Co7As (space group P-6m2, no. 187)
functional: r²SCAN
magnetic moment per atom: 1.50 μB/atom

Li3Cu3Ag (space group P-6m2, no. 187)
functional: r²SCAN
magnetic moment per atom: 0.00 μB/atom